Computed values

formula	symmetry	case	functional	result
tetragonal Al2Se5	I4/m, tetragonal	under uniaxial strain of +2% in the [100] direction, other dimensions fixed	PET-MAD-S 1.6 (machine-learned potential)	E_strained − E_unstrained 1.619 meV atom⁻¹; stress along the uniaxial loading direction (positive for tension) 1.027 GPa
alpha-gallium(III) oxide	R-3c, rhombohedral	uniaxially strained by +4.5% along [1-100]	mBEEF	E_strained − E_unstrained 15.65 meV atom⁻¹; stress along the uniaxial loading direction (positive for tension) 11.54 GPa
trigonal PtZrHfSe6	P3m1, trigonal	(0001) biaxial strain, ε∥ = +1%, ε⊥ = 0	r2SCAN+rVV10	E_strained − E_unstrained 2.450 meV atom⁻¹; mean biaxial stress (tension positive) 1.607 GPa
monoclinic V2S5 (vanadium pentasulfide)	P21/m, monoclinic	biaxial ε∥ = +1%, (001) plane	r2SCAN+D3(BJ)	E_strained − E_unstrained 1.354 meV atom⁻¹; mean biaxial stress (tension positive) 1.056 GPa
monoclinic WP2 (tungsten diphosphide)	C2/m, monoclinic	uniaxially strained by -1.5% along [100]	PET-MAD-S 1.6 (machine-learned potential)	E_strained − E_unstrained 3.019 meV atom⁻¹; stress along the uniaxial loading direction (positive for tension) -4.384 GPa
monoclinic BaAl2O4 (barium aluminate)	C2, monoclinic	uniaxially strained by -3.6% along [001]	DFT-PBEsol	E_strained − E_unstrained 6.410 meV atom⁻¹; stress along the uniaxial loading direction (positive for tension) -3.745 GPa
rhombohedral GeC (germanium carbide)	R-3m, rhombohedral	biaxial ε∥ = -1%, (0001) plane	DFT-r2SCAN	E_strained − E_unstrained 3.763 meV atom⁻¹; mean biaxial stress (tension positive) -4.830 GPa
wurtzite zinc sulphide	-	(10-10) biaxial strain, ε∥ = +2%, ε⊥ = 0	vdW-DF-cx	E_strained − E_unstrained 8.397 meV atom⁻¹; mean biaxial stress (tension positive) 3.235 GPa
chalcopyrite CdGeAs2	I-42d	-1.5% uniaxial strain along [110]	DFT-PBEsol	E_strained − E_unstrained 1.389 meV atom⁻¹; stress along the uniaxial loading direction (positive for tension) -1.195 GPa
orthorhombic Al2InAs3	Imm2, orthorhombic	(001) biaxial strain, ε∥ = -3.6%, ε⊥ = 0	DFT-r2SCAN	E_strained − E_unstrained 34.10 meV atom⁻¹; mean biaxial stress (tension positive) -6.652 GPa
trigonal Zn3S2Se	P3m1, trigonal	biaxial ε∥ = +3%, (0001) plane	DFT-PBEsol	E_strained − E_unstrained 15.45 meV atom⁻¹; mean biaxial stress (tension positive) 4.045 GPa
AgAlSiS4	I-4	+0.5% biaxial strain in the (001) plane	DFT-PBEsol	E_strained − E_unstrained 0.119 meV atom⁻¹; mean biaxial stress (tension positive) 0.178 GPa